Computed values

| Crystal | Symmetry | Method | Density of states within about 0.4 eV of the Fermi energy [states/eV per atom] |
|---|---|---|---|
| Zn2InMg | P-1 | HSE06 | 0.289 |